Calculated properties

r2SCAN+rVV10 shifted to the HSE06 gap run on Ra2Po3 [P-1] finished: optical constant n at 589 nm = 2.73
r2SCAN shifted to the HSE06 gap run on K2TcN3 [Cmcm] finished: optical constant n at 589 nm = 2.29
r2SCAN shifted to the HSE06 gap run on RbBiOsO6 [P312] finished: optical constant n at 589 nm = 1.09
r2SCAN+rVV10 shifted to the HSE06 gap run on Cu2Sn2Cl7 [C2/m] finished: optical constant n at 589 nm = 1.31
r2SCAN+rVV10 shifted to the HSE06 gap run on Ba2Te2S5 [P-1] finished: optical constant n at 589 nm = 2.35
r2SCAN shifted to the HSE06 gap run on BaRhTaO6 [P312] finished: optical constant n at 589 nm = 1.41
r2SCAN shifted to the HSE06 gap run on KF5 [P-1] finished: principal refractive index at 589 nm (axis inclined 39° to c) = 1.29, refractive index for 589 nm light polarised at an angle of 10° to the b-axis = 1.85, refractive index at 589 nm in a direction 44° from the a axis = 2.15
r2SCAN+rVV10 shifted to the HSE06 gap run on K2FeSe2 [Ibam] finished: optical constant n at 589 nm = 1.89
r2SCAN+U+rVV10 shifted to the HSE06 gap run on Ni(SO4)2 [C2/m] finished: optical constant n at 589 nm = 2.50
r2SCAN shifted to the HSE06 gap run on LiAgPuO4 [Imma] finished: optical constant n at 589 nm = 2.78
r2SCAN+rVV10 shifted to the HSE06 gap run on CuClF10 [P21/c] finished: optical constant n at 589 nm = 2.56
r2SCAN+U+rVV10 shifted to the HSE06 gap run on InCrF3 [P-1] finished: refractive index at 589 nm in a direction 43° from the a axis = 1.99, principal refractive index at 589 nm (axis inclined 44° to c) = 2.62, refractive index for 589 nm light polarised at an angle of 34° to the b-axis = 9.07
r2SCAN+U shifted to the HSE06 gap run on Nd3Ti4O12 [Pnma] finished: optical constant n at 589 nm = 1.88
r2SCAN shifted to the HSE06 gap run on YAl6Si18O2N30 [P1] finished: optical constant n at 589 nm = 1.64
r2SCAN+rVV10 shifted to the HSE06 gap run on Ca5BiP2 [I4/mcm] finished: ordinary index n_o at 589 nm (E ⊥ c) = 3.29, index of refraction for c-polarized light (589 nm) = 3.22
r2SCAN shifted to the HSE06 gap + spin-orbit coupling run on YBiOSe2 [P4/nmm] finished: optical constant n at 589 nm = 2.80
r2SCAN shifted to the HSE06 gap run on LiBa3TcO6 [C2/c] finished: optical constant n at 589 nm = 1.17
r2SCAN+U shifted to the HSE06 gap run on Na3CoF7 [Cm] finished: optical constant n at 589 nm = 2.47, absorption coefficient at 589 nm from direct transitions = 7.4 per μm
r2SCAN shifted to the HSE06 gap run on RbMnAsO [Pmc21] finished: optical constant n at 589 nm = 2.27
r2SCAN shifted to the HSE06 gap run on Li4ZnReO6 [C2] finished: optical constant n at 589 nm = 1.26
r2SCAN+rVV10 shifted to the HSE06 gap run on Rb4Np3PuSe8 [R-3m] finished: ordinary index n_o at 589 nm (E ⊥ c) = 2.66, index of refraction for c-polarized light (589 nm) = 2.32
r2SCAN shifted to the HSE06 gap run on Ag5F7 [P-1] finished: optical constant n at 589 nm = 1.18
r2SCAN shifted to the HSE06 gap run on AgMg2WO6 [P21/c] finished: optical constant n at 589 nm = 1.26
r2SCAN+rVV10 shifted to the HSE06 gap run on TaSe4Cl6 [P-1] finished: refractive index at 589 nm in a direction 27° from the a axis = 1.94, refractive index for 589 nm light polarised at an angle of 27° to the b-axis = 2.49, principal refractive index at 589 nm (axis inclined 52° to c) = 2.66
r2SCAN+U shifted to the HSE06 gap run on TbVO3 [P21/c] finished: refractive index for 589 nm light polarised parallel to the b-axis = 2.18, principal refractive index at 589 nm (axis inclined 3° to c) = 2.19, index of refraction at 589 nm approximately perpendicular to the bc-plane = 2.37
r2SCAN+rVV10 shifted to the HSE06 gap run on Rb2Tl2Se2S [C2/m] finished: optical constant n at 589 nm = 1.97
r2SCAN shifted to the HSE06 gap run on SrAg(CO3)2 [C2/c] finished: optical constant n at 589 nm = 1.45
r2SCAN+U shifted to the HSE06 gap run on GdYCr2O8 [I-4m2] finished: ordinary index n_o at 589 nm (E ⊥ c) = 2.42, index of refraction for c-polarized light (589 nm) = 2.47
r2SCAN+rVV10 shifted to the HSE06 gap run on C42H24N4 [P-1] finished: optical constant n at 589 nm = 1.95
r2SCAN shifted to the HSE06 gap run on Ca2NbO4 [Pbam] finished: a-axis refractive index at 589 nm = 2.09, refractive index for 589 nm light polarised parallel to the b-axis = 2.08, index of refraction for c-polarized light (589 nm) = 2.79
r2SCAN shifted to the HSE06 gap run on Rb4LiAg3F12 [Im-3m] finished: optical constant n at 589 nm = 1.22
r2SCAN+U shifted to the HSE06 gap run on Sr4VMoO8 [C2/m] finished: optical constant n at 589 nm = 2.11